Q: What does HSE06 give for the Te–vacancy complex (Te(Si)–Vac(Si)) in elemental silicon-I (charge +1, spin 1/2, about Cs symmetry, nucleus: Si with 3 Si at 2.34 Å, with the most spin) (remark: the isotropic part lacks core polarization)?
A: The smallest-magnitude principal value of the ²⁹Si hyperfine tensor is -230 MHz, the intermediate-magnitude principal value of the ²⁹Si hyperfine tensor is -230 MHz and the ²⁹Si principal hyperfine coupling constant of largest magnitude is -401 MHz.